DFT results

Rb₄IrO₄ [C2/m]
functional: PBEsol
bulk modulus: 29 GPa

La5ScIn2N2 [I4/mmm]
functional: HSE06
bulk modulus: 75 GPa

Co₂NiGe₂ [R3m]
functional: PBEsol
bulk modulus: 187 GPa

NaLiS [F4̄3m]
functional: PBEsol+D3(BJ)
bulk modulus: 38 GPa

ZrTiNiSi3 [Amm2]
functional: PET-OMat-S (machine-learned potential)
bulk modulus: 128 GPa

KBiSTe [R3m]
functional: LDA
bulk modulus: 37 GPa

Ta₃Ru [Pm3̄n]
functional: PBEsol
bulk modulus: 248 GPa

Ag₃IrAu₂ [P4/mmm]
functional: PET-OMAD-S (machine-learned potential)
bulk modulus: 159 GPa

SrCa₃Pt₄Ga₂ [C2]
functional: PBEsol
bulk modulus: 85 GPa

La₄Pd₃O₈ [I4/mmm]
functional: MACE-MPA-0 (machine-learned potential)
bulk modulus: 125 GPa

TaRu₃Co₂ [P6̄m2]
functional: PBEsol
bulk modulus: 274 GPa

Sr₂CdO₃ [I4/mmm]
functional: SevenNet-l3i5+D3(BJ) (machine-learned potential)
bulk modulus: 89 GPa

ZrTaNb₂N₄ [Pmm2]
functional: PBEsol
bulk modulus: 325 GPa

MoNiCuAl [F4̄3m]
functional: EAM (force field)
bulk modulus: 115 GPa

LaYInCd [F4̄3m]
functional: rev-vdW-DF2
bulk modulus: 55 GPa

NaLaIn₂Cl₆ [R3]
functional: PET-MAD-S 1.6 (machine-learned potential)
bulk modulus: 15 GPa